When silicon substituting for aluminum at the coincidence interface of NiAl(110) with N-terminated wurtzite-type AlN(000-1) (on the highest-compression Al site, 1 solute per 0.93 nm², 8:11 surface-cell ratio, 12.4° in-plane rotation, AlN under 3.7% and -2.7% strain) is calculated with r2SCAN meta-GGA (remark: not checked against measurements; an idealized interface, with no sites tried inside the AlN), the solute segregation energy, referenced to a substitutional site in bulk NiAl (negative values favour segregation) is -0.03 eV.